Relaxed structures from a DFT study of interstitial Ar at the 90° Shockley partial in Si (Fd-3m)

They can include metastable forms and reference structures, such as a clean host or a free molecule. Learned potentials proposed many of the starting structures, and made any amorphous part.

The defect in the dipole's cell (ArSi576), relaxed in r2SCAN:
577
Lattice="18.8602 -18.9094 0.0129 21.0645 18.9094 -0.0214 0 0 15.3992" pbc="T T T"
Si 19.663 -16.149 0.011
Si 21.846 -15.346 0.015
Si 15.082 -12.994 0.009
Si 21.747 -12.989 0.011
Si 17.302 -12.2 0.013
Si 23.931 -12.159 0.011
Si 10.547 -9.857 0.007
Si 17.265 -9.835 0.01
Si 23.903 -9.818 0.007
Si 19.49 -9.052 0.009
Si 19.515 -6.692 0.009
Si 26.127 -6.696 0.001
Si 8.261 -5.885 0.008
Si 15.068 -5.895 0.003
Si 21.741 -5.904 0.006
Si 28.342 -5.929 0.025
Si 28.388 -3.583 0.033
Si 15.163 -3.53 0.002
Si 21.838 -3.545 0.005
Si 3.689 -2.758 0.019
Si 17.434 -2.756 0.003
Si 24.07 -2.757 -0.004
Si 17.726 -0.406 0.01
Si 1.107 0.398 0.025
Si 20.25 2.747 0.004
Si 34.029 2.717 -0.003
Si 7.347 2.791 0.001
Si 13.743 2.897 0.017
Si 22.498 3.543 0.001
Si 15.951 3.608 0.007
Si 36.242 3.551 0
Si 16.015 5.943 0.011
Si 22.613 5.901 0.002
Si 29.347 5.864 -0.001
Si 18.226 6.711 0.004
Si 24.858 6.676 0.003
Si 24.892 9.044 0.001
Si 11.645 9.066 -0.007
Si 18.25 9.056 0.007
Si 13.85 9.832 0.03
Si 20.459 9.846 -0.002
Si 27.127 9.828 0.011
Si 20.428 12.2 -0.004
Si 27.104 12.204 0
Si 16.025 12.936 -0.009
Si 22.636 12.993 -0.005
Si 22.546 15.352 -0.007
Si 18.11 16.132 -0.003
Si 3.367 -0.398 0.078
Si 7.636 0.428 0.07
Si 13.826 12.166 0.067
Si 30.602 -2.834 0.173
Si 13.346 0.615 0.263
Si 31.144 -0.593 0.716
Si 11.135 0.618 1.255
Si 33.428 -0.623 1.681
Si 11.719 -3.426 1.804
Si 27.484 -0.476 1.845
Si 10.58 2.87 1.76
Si 16.36 -16.142 1.931
Si 18.554 -15.342 1.935
Si 18.435 -12.985 1.935
Si 25.03 -12.958 1.922
Si 13.914 -12.24 1.931
Si 20.64 -12.197 1.934
Si 13.9 -9.853 1.925
Si 20.6 -9.842 1.931
Si 27.19 -9.817 1.908
Si 16.139 -9.056 1.936
Si 29.407 -9.091 1.928
Si 9.431 -9.044 1.939
Si 22.806 -9.046 1.933
Si 29.401 -6.771 1.937
Si 16.166 -6.682 1.939
Si 22.824 -6.699 1.931
Si 9.436 -6.639 1.928
Si 18.411 -5.905 1.935
Si 25.036 -5.923 1.925
Si 11.687 -5.825 1.867
Si 25.109 -3.577 1.925
Si 4.839 -3.536 1.949
Si 18.51 -3.543 1.938
Si 33.761 -2.918 1.936
Si 20.759 -2.753 1.929
Si 14.054 -2.701 1.907
Si 21.025 -0.401 1.909
Si 23.291 0.389 1.858
Si 37.75 0.406 1.91
Si 23.606 2.737 1.915
Si 30.268 2.701 1.938
Si 4.086 2.761 1.933
Si 16.962 2.757 1.937
Si 32.743 3.441 1.884
Si 19.188 3.547 1.932
Si 25.899 3.487 1.911
Si 6.235 3.609 1.904
Si 12.713 3.734 1.922
Si 32.734 5.834 1.901
Si 19.295 5.901 1.929
Si 25.984 5.864 1.917
Si 12.736 6.041 1.932
Si 14.95 6.744 1.936
Si 21.52 6.696 1.927
Si 8.347 6.77 1.862
Si 28.265 9.028 1.935
Si 14.955 9.072 1.95
Si 21.557 9.055 1.927
Si 17.155 9.849 1.932
Si 23.782 9.844 1.925
Si 17.122 12.191 1.931
Si 23.759 12.209 1.924
Si 19.318 12.98 1.922
Si 25.982 13.008 1.926
Si 19.229 15.328 1.913
Si 21.41 16.141 1.916
Si 21.112 18.503 1.919
Si 31.592 -5.999 2.031
Si 27.321 -2.822 1.952
Si 7.062 -2.707 1.955
Si 14.524 -0.373 2.009
Si 4.49 0.414 2.001
Si 16.74 0.402 1.96
Si 28.246 6.629 1.956
Si 31.57 -3.672 2.106
Si 6.801 -0.34 2.107
Si 29.619 0.325 2.259
Si 11.233 -0.342 3.461
Ar 31.846 1.157 3.632
Si 34.449 0.319 3.714
Si 9.472 3.687 3.695
Si 26.089 -9.072 3.84
Si 12.777 -9.034 3.844
Si 12.791 -6.634 3.823
Si 24.059 -2.764 3.849
Si 10.659 -2.649 3.752
Si 24.256 -0.407 3.823
Si 36.692 -0.447 3.811
Si 1.118 0.404 3.849
Si 26.468 0.359 3.773
Si 34.119 2.748 3.789
Si 13.684 2.784 3.827
Si 22.515 3.538 3.843
Si 36.303 3.578 3.833
Si 22.626 5.902 3.846
Si 9.454 6.011 3.764
Si 31.611 6.629 3.848
Si 24.874 6.68 3.841
Si 24.911 9.057 3.844
Si 27.148 12.25 3.845
Si 22.625 12.984 3.847
Si 22.527 15.34 3.843
Si 18.142 16.115 3.847
Si 19.662 -16.147 3.869
Si 21.845 -15.342 3.87
Si 15.093 -12.978 3.854
Si 21.741 -12.992 3.861
Si 17.312 -12.194 3.859
Si 23.932 -12.195 3.857
Si 10.548 -9.876 3.86
Si 23.891 -9.853 3.855
Si 17.274 -9.835 3.857
Si 19.496 -9.054 3.857
Si 19.519 -6.697 3.856
Si 26.085 -6.746 3.851
Si 28.3 -6.042 3.857
Si 15.052 -5.87 3.862
Si 21.741 -5.906 3.855
Si 8.324 -5.806 3.862
Si 28.312 -3.736 3.869
Si 21.836 -3.552 3.851
Si 34.836 -3.611 3.89
Si 15.123 -3.493 3.869
Si 8.313 -3.391 3.853
Si 3.663 -2.767 3.865
Si 17.415 -2.743 3.866
Si 3.348 -0.406 3.871
Si 17.713 -0.393 3.921
Si 13.428 0.427 3.9
Si 19.982 0.396 3.872
Si 20.264 2.747 3.854
Si 26.97 2.689 3.872
Si 7.301 2.894 3.857
Si 15.899 3.557 3.857
Si 29.355 5.815 3.911
Si 15.992 5.909 3.86
Si 18.207 6.689 3.853
Si 11.645 6.778 3.853
Si 18.239 9.039 3.852
Si 11.641 9.098 3.861
Si 13.858 9.825 3.882
Si 20.448 9.836 3.852
Si 27.15 9.859 3.852
Si 13.844 12.148 3.917
Si 20.419 12.191 3.851
Si 16.027 12.957 3.868
Si 30.439 -2.853 4.038
Si 29.306 3.416 3.978
Si 7.709 0.604 4.123
Si 29.765 -0.631 4.566
Si 9.911 0.609 5.124
Si 27.6 -0.647 5.546
Si 10.448 2.853 5.627
Si 11.709 -3.436 5.737
Si 33.441 -0.44 5.739
Si 37.749 0.399 5.738
Si 8.361 6.751 5.715
Si 16.333 -16.152 5.797
Si 18.535 -15.354 5.799
Si 18.424 -12.995 5.789
Si 25.029 -12.943 5.796
Si 13.947 -12.208 5.78
Si 20.63 -12.208 5.788
Si 20.588 -9.853 5.786
Si 13.917 -9.832 5.768
Si 27.197 -9.826 5.761
Si 9.43 -9.051 5.785
Si 22.794 -9.065 5.78
Si 29.402 -9.06 5.796
Si 16.153 -9.048 5.78
Si 16.178 -6.681 5.777
Si 22.806 -6.722 5.782
Si 29.397 -6.738 5.804
Si 9.434 -6.649 5.783
Si 25.014 -5.958 5.778
Si 31.6 -5.988 5.848
Si 18.421 -5.906 5.78
Si 11.681 -5.834 5.761
Si 4.824 -3.553 5.781
Si 25.06 -3.628 5.782
Si 18.524 -3.548 5.779
Si 27.264 -2.929 5.779
Si 20.772 -2.754 5.78
Si 33.718 -2.798 5.794
Si 7.032 -2.71 5.77
Si 14.014 -2.695 5.817
Si 21.046 -0.404 5.792
Si 4.328 0.408 5.824
Si 16.58 0.408 5.844
Si 23.281 0.401 5.775
Si 23.588 2.75 5.779
Si 4.089 2.772 5.784
Si 16.949 2.751 5.784
Si 19.184 3.54 5.775
Si 25.862 3.521 5.776
Si 32.895 3.494 5.765
Si 6.244 3.631 5.801
Si 12.659 3.588 5.753
Si 12.704 5.933 5.763
Si 19.293 5.898 5.776
Si 25.971 5.889 5.775
Si 32.792 5.868 5.766
Si 14.915 6.7 5.785
Si 21.522 6.687 5.772
Si 28.228 6.663 5.804
Si 14.937 9.04 5.802
Si 21.556 9.047 5.774
Si 28.258 9.048 5.784
Si 17.146 9.816 5.779
Si 23.782 9.832 5.77
Si 17.126 12.157 5.779
Si 23.754 12.197 5.769
Si 19.314 12.978 5.779
Si 25.975 12.992 5.769
Si 19.234 15.331 5.78
Si 21.418 16.144 5.774
Si 21.14 18.51 5.762
Si 31.578 -3.662 5.902
Si 6.534 -0.375 5.883
Si 14.26 -0.334 5.946
Si 30.632 2.672 5.927
Si 31.179 0.315 6.25
Si 9.817 -0.373 7.307
Si 10.409 -2.682 7.594
Si 24.427 -0.413 7.646
Si 26.742 0.331 7.556
Si 34.523 0.362 7.63
Si 9.469 3.679 7.587
Si 9.445 6.001 7.641
Si 19.661 -16.149 7.725
Si 21.845 -15.346 7.722
Si 15.079 -12.999 7.711
Si 21.746 -12.99 7.714
Si 17.299 -12.203 7.715
Si 23.93 -12.16 7.713
Si 10.551 -9.87 7.71
Si 17.264 -9.838 7.711
Si 23.901 -9.82 7.709
Si 12.786 -9.055 7.694
Si 19.488 -9.053 7.71
Si 26.108 -9.038 7.687
Si 12.813 -6.67 7.672
Si 19.515 -6.693 7.711
Si 26.124 -6.7 7.702
Si 8.261 -5.885 7.707
Si 15.067 -5.897 7.704
Si 21.742 -5.905 7.709
Si 28.338 -5.934 7.727
Si 28.378 -3.591 7.737
Si 34.814 -3.64 7.694
Si 8.188 -3.512 7.697
Si 15.163 -3.531 7.703
Si 21.841 -3.545 7.71
Si 3.688 -2.758 7.722
Si 17.435 -2.757 7.704
Si 24.074 -2.758 7.704
Si 17.727 -0.407 7.712
Si 36.737 -0.415 7.674
Si 1.109 0.399 7.745
Si 19.963 0.398 7.694
Si 20.251 2.747 7.704
Si 27.014 2.692 7.664
Si 34.029 2.7 7.71
Si 7.346 2.791 7.701
Si 13.742 2.897 7.715
Si 22.501 3.543 7.703
Si 36.238 3.546 7.706
Si 15.949 3.608 7.705
Si 29.36 5.835 7.72
Si 16.014 5.944 7.709
Si 22.615 5.901 7.702
Si 31.613 6.637 7.689
Si 11.648 6.744 7.683
Si 18.225 6.711 7.702
Si 24.86 6.675 7.702
Si 24.893 9.043 7.7
Si 11.645 9.066 7.692
Si 18.249 9.057 7.707
Si 13.849 9.832 7.727
Si 20.458 9.846 7.7
Si 27.128 9.827 7.71
Si 20.428 12.199 7.703
Si 27.105 12.203 7.699
Si 16.025 12.937 7.695
Si 22.636 12.993 7.697
Si 22.547 15.351 7.698
Si 18.111 16.129 7.694
Si 3.368 -0.398 7.788
Si 7.636 0.428 7.77
Si 29.322 3.441 7.756
Si 13.826 12.165 7.761
Si 30.596 -2.865 7.875
Si 13.345 0.615 7.96
Si 31.131 -0.631 8.421
Si 11.134 0.618 8.954
Si 33.348 -0.613 9.388
Si 11.718 -3.426 9.503
Si 10.581 2.87 9.459
Si 16.335 -16.149 9.644
Si 18.535 -15.346 9.645
Si 18.429 -12.989 9.637
Si 25.031 -12.958 9.623
Si 13.9 -12.259 9.634
Si 20.636 -12.198 9.636
Si 13.894 -9.866 9.626
Si 20.6 -9.842 9.632
Si 27.19 -9.818 9.608
Si 16.133 -9.065 9.637
Si 29.407 -9.094 9.629
Si 9.432 -9.044 9.636
Si 22.807 -9.043 9.634
Si 29.401 -6.776 9.637
Si 16.163 -6.688 9.639
Si 22.832 -6.693 9.632
Si 9.436 -6.64 9.626
Si 18.409 -5.909 9.637
Si 25.047 -5.911 9.627
Si 11.686 -5.825 9.566
Si 25.133 -3.559 9.629
Si 4.84 -3.535 9.649
Si 18.509 -3.545 9.64
Si 33.751 -2.905 9.639
Si 20.759 -2.754 9.631
Si 14.052 -2.701 9.606
Si 21.028 -0.401 9.613
Si 27.601 -0.432 9.59
Si 23.296 0.389 9.565
Si 37.719 0.399 9.625
Si 23.61 2.738 9.616
Si 4.089 2.761 9.636
Si 16.959 2.757 9.634
Si 32.736 3.381 9.622
Si 19.183 3.548 9.629
Si 25.905 3.489 9.612
Si 6.237 3.609 9.606
Si 12.713 3.733 9.62
Si 32.722 5.797 9.613
Si 19.294 5.902 9.627
Si 25.985 5.866 9.617
Si 12.736 6.041 9.631
Si 14.95 6.744 9.635
Si 21.518 6.697 9.625
Si 8.347 6.769 9.563
Si 28.266 9.03 9.634
Si 14.954 9.072 9.648
Si 21.556 9.056 9.627
Si 17.155 9.848 9.632
Si 23.78 9.845 9.622
Si 17.12 12.189 9.633
Si 23.759 12.209 9.624
Si 19.313 12.987 9.626
Si 25.981 13.01 9.623
Si 19.217 15.337 9.621
Si 21.403 16.141 9.619
Si 21.092 18.5 9.631
Si 31.595 -6.015 9.731
Si 27.351 -2.789 9.662
Si 7.063 -2.706 9.655
Si 14.522 -0.373 9.707
Si 4.496 0.415 9.705
Si 16.736 0.403 9.658
Si 30.381 2.644 9.731
Si 28.247 6.632 9.656
Si 31.576 -3.693 9.806
Si 6.805 -0.339 9.808
Si 29.795 0.341 10.051
Si 11.233 -0.341 11.16
Si 34.255 0.333 11.396
Si 9.475 3.686 11.395
Si 26.092 -9.068 11.54
Si 12.776 -9.034 11.542
Si 12.79 -6.634 11.521
Si 24.067 -2.761 11.548
Si 10.659 -2.648 11.451
Si 24.278 -0.407 11.521
Si 36.572 -0.418 11.496
Si 1.115 0.404 11.548
Si 26.496 0.368 11.475
Si 20.258 2.748 11.55
Si 33.988 2.701 11.521
Si 13.683 2.785 11.526
Si 22.506 3.542 11.535
Si 36.215 3.528 11.535
Si 22.623 5.904 11.543
Si 9.455 6.01 11.464
Si 31.608 6.633 11.546
Si 24.87 6.685 11.537
Si 24.909 9.061 11.541
Si 27.146 9.868 11.546
Si 27.147 12.256 11.542
Si 22.624 12.983 11.546
Si 22.525 15.34 11.543
Si 18.112 16.144 11.545
Si 19.66 -16.147 11.568
Si 21.844 -15.342 11.569
Si 15.068 -13.014 11.555
Si 21.741 -12.991 11.561
Si 17.292 -12.216 11.559
Si 23.932 -12.193 11.557
Si 10.547 -9.872 11.557
Si 17.264 -9.851 11.556
Si 23.893 -9.85 11.555
Si 19.488 -9.062 11.556
Si 19.518 -6.702 11.555
Si 26.093 -6.741 11.551
Si 28.308 -6.038 11.558
Si 15.051 -5.871 11.561
Si 21.742 -5.907 11.555
Si 8.324 -5.803 11.559
Si 28.328 -3.731 11.569
Si 21.841 -3.552 11.551
Si 34.82 -3.613 11.59
Si 15.121 -3.494 11.567
Si 8.314 -3.389 11.552
Si 3.661 -2.768 11.565
Si 17.411 -2.744 11.564
Si 3.346 -0.407 11.57
Si 17.706 -0.393 11.618
Si 13.427 0.427 11.599
Si 19.972 0.397 11.566
Si 26.976 2.696 11.572
Si 7.305 2.894 11.556
Si 15.898 3.557 11.556
Si 29.354 5.822 11.61
Si 15.991 5.91 11.559
Si 18.207 6.688 11.552
Si 11.646 6.776 11.553
Si 18.239 9.037 11.551
Si 11.641 9.095 11.561
Si 13.859 9.818 11.583
Si 20.446 9.838 11.552
Si 13.843 12.14 11.62
Si 20.416 12.194 11.551
Si 16.022 12.954 11.569
Si 30.461 -2.864 11.739
Si 29.319 3.421 11.674
Si 7.714 0.604 11.823
Si 29.897 -0.613 12.259
Si 9.914 0.609 12.825
Si 27.671 -0.619 13.223
Si 10.45 2.853 13.328
Si 11.709 -3.435 13.436
Si 33.409 -0.43 13.426
Si 37.711 0.394 13.41
Si 8.362 6.751 13.414
Si 21.117 18.509 13.444
Si 16.313 -16.156 13.483
Si 18.52 -15.357 13.489
Si 18.421 -12.998 13.486
Si 25.03 -12.943 13.495
Si 13.944 -12.208 13.479
Si 20.628 -12.208 13.486
Si 20.59 -9.852 13.484
Si 13.916 -9.832 13.466
Si 27.198 -9.826 13.46
Si 22.797 -9.06 13.479
Si 29.402 -9.062 13.496
Si 9.428 -9.043 13.48
Si 16.151 -9.049 13.478
Si 16.177 -6.682 13.475
Si 22.814 -6.715 13.481
Si 29.399 -6.741 13.505
Si 9.434 -6.644 13.481
Si 18.42 -5.907 13.478
Si 25.024 -5.945 13.476
Si 11.68 -5.832 13.459
Si 4.825 -3.553 13.479
Si 25.081 -3.611 13.478
Si 18.522 -3.549 13.476
Si 27.291 -2.901 13.473
Si 20.769 -2.754 13.475
Si 33.705 -2.793 13.493
Si 7.033 -2.71 13.469
Si 14.013 -2.695 13.516
Si 21.036 -0.403 13.481
Si 4.332 0.408 13.519
Si 16.577 0.409 13.543
Si 23.267 0.404 13.456
Si 4.093 2.773 13.479
Si 16.948 2.751 13.483
Si 23.575 2.753 13.468
Si 19.182 3.54 13.474
Si 25.844 3.53 13.461
Si 32.858 3.508 13.474
Si 6.247 3.632 13.499
Si 12.661 3.587 13.454
Si 12.705 5.932 13.463
Si 19.292 5.899 13.476
Si 25.964 5.896 13.471
Si 32.785 5.882 13.465
Si 14.916 6.699 13.486
Si 21.521 6.687 13.471
Si 28.217 6.684 13.49
Si 14.938 9.038 13.504
Si 21.556 9.047 13.472
Si 28.253 9.063 13.475
Si 17.147 9.814 13.478
Si 23.781 9.832 13.47
Si 17.125 12.154 13.476
Si 23.754 12.197 13.468
Si 19.309 12.986 13.474
Si 25.975 12.993 13.468
Si 19.221 15.344 13.472
Si 21.41 16.145 13.469
Si 31.602 -5.995 13.551
Si 31.577 -3.672 13.612
Si 6.537 -0.375 13.58
Si 14.258 -0.333 13.645
Si 30.629 2.68 13.581
Si 31.222 0.371 13.91
Si 9.818 -0.373 15.008
Si 26.709 0.333 15.208
Si 10.41 -2.682 15.295
Si 24.404 -0.41 15.322
Si 34.532 0.377 15.296
Si 26.979 2.695 15.345
Si 9.469 3.679 15.287
Si 9.446 6.001 15.341
Si 12.786 -9.051 15.392
Si 26.11 -9.036 15.385
Si 12.813 -6.666 15.371
Si 34.814 -3.642 15.386
Si 8.188 -3.511 15.397
Si 36.741 -0.41 15.369
Si 19.961 0.398 15.39
Si 29.266 3.481 15.375
Si 11.649 6.744 15.383
Si 31.606 6.656 15.382
